Calculated properties

HSE06 on r2SCAN geometries run on GaP (F-43m) with C on 6.25% of the P sites (1.5×10²¹ cm⁻³), periodic array of neutral dopants, at the undoped r2SCAN lattice, no spin-orbit coupling (remark: this method missed its lab check) finished: optical effective mass of the valence-band holes = 0.487 m₀, unscreened plasma frequency = 2.09 eV
LAK on r2SCAN geometries run on AlAs (F-43m) with Si on 6.25% of the As sites (1.4×10²¹ cm⁻³), periodic array of neutral dopants, at the undoped r2SCAN lattice, no spin-orbit coupling (remark: the same calculation in HSE06 missed its lab check; the mass is rough, as the band is strongly mixed) finished: optical effective mass of the valence-band holes = 0.582 m₀, unscreened plasma frequency = 1.80 eV
TASK on r2SCAN+rVV10 geometries run on 2H-MoS2 (P63/mmc) with a substitutional P_S density of 5.8×10²⁰ cm⁻³ (1.56% of the S sublattice), ordered uncharged dopants in a bulk layered crystal, r2SCAN+rVV10-optimized lattice of the undoped material, spin-orbit effects ignored (remark: the same calculation in HSE06 missed its lab check) finished: optical effective mass of the valence-band holes = 0.865 m₀, unscreened plasma frequency = 0.959 eV
HSE06 on r2SCAN geometries run on V-doped SiGe (F-43m, 7.3×10²⁰ cm⁻³, 3.12% of Ge sites substituted), non-SOC calculation, ordered alloy host at its undoped r2SCAN lattice constants, periodic neutral impurity array (remark: this method missed its lab check) finished: optical effective mass of the valence-band holes = 0.436 m₀, unscreened plasma frequency = 1.52 eV
r2SCAN on r2SCAN+rVV10 geometries run on 2H-MoS2 (P63/mmc) with a substitutional As_S density of 5.8×10²⁰ cm⁻³ (1.56% of the S sublattice), ordered uncharged dopants in a bulk layered crystal, r2SCAN+rVV10-optimized lattice of the undoped material, spin-orbit effects ignored (remark: the same calculation in HSE06 missed its lab check) finished: optical effective mass of the valence-band holes = 0.887 m₀, unscreened plasma frequency = 0.946 eV
r²SCAN run on AlSb (F-43m) with C on 1.56% of the Sb sites (2.7×10²⁰ cm⁻³), periodic array of neutral dopants, at the undoped r2SCAN+rVV10 lattice, no spin-orbit coupling (remark: the same calculation in HSE06 missed its lab check) finished: optical effective mass of the valence-band holes = 0.410 m₀, unscreened plasma frequency = 0.949 eV
HSE06 on r2SCAN geometries run on BAs:Mg (F-43m, [Mg] = 2.3×10²¹ cm⁻³, 6.25% of the B sublattice), neutral dopants in a periodic supercell, undoped r2SCAN lattice parameters, without SOC (remark: this method missed its lab check; the mass is rough, as the band is strongly mixed) finished: optical effective mass of the valence-band holes = 0.422 m₀, unscreened plasma frequency = 2.73 eV
TASK on r2SCAN geometries run on BAs:Be (F-43m, [Be] = 2.3×10²¹ cm⁻³, 6.25% of the B sublattice), neutral dopants in a periodic supercell, undoped r2SCAN lattice parameters, without SOC (remark: the same calculation in HSE06 missed its lab check) finished: optical effective mass of the valence-band holes = 0.350 m₀, unscreened plasma frequency = 3.00 eV